TiIrGa₅ [No. 123] by GGA-PBEsol -> bulk modulus B 123 GPa
InTaSe4 [P2/c] by SevenNet-l3i5 (machine-learned potential) -> bulk modulus B 38 GPa
HfZr₃Pd₈ [No. 71] by PET-MAD-S 1.6 (machine-learned potential) -> bulk modulus B 147 GPa
K2BiIO6 [Fm-3m] by MACE-MPA-0 (machine-learned potential) -> bulk modulus B 98 GPa
Cs₃TlCl₄ [No. 139] by GGA-PBEsol -> bulk modulus B 16 GPa
TaRh₂Zn [No. 139] by HSE -> bulk modulus B 240 GPa
Y2AgGe [Amm2] by MACE-MPA-0 (machine-learned potential) -> bulk modulus B 62 GPa
CuAuIn₄ [No. 123] by HSE -> bulk modulus B 65 GPa